Computed values

[TASK on r2SCAN geometries] Sb-doped Zn₂SnO₄ (P₄₁₂₂), 6.25% Sb_Zn, 1.5×10²¹ cm⁻³, ordered array of neutral impurities, 4 nearest-neighbor O, pure host's r2SCAN lattice, local symmetry 2, spin-orbit coupling neglected (remark: not checked against measurements): calculated band centre of the Sb s gap band above the VBM = 1.10 eV, calculated antimony s gap-level bottom, from the VBM = 0.89 eV, calculated upper edge of the Sb s impurity band in the gap, above the VBM = 1.18 eV, filled fraction of the Sb s in-gap level = 100 %, Sb-atom weight of the Sb s gap level = 28 %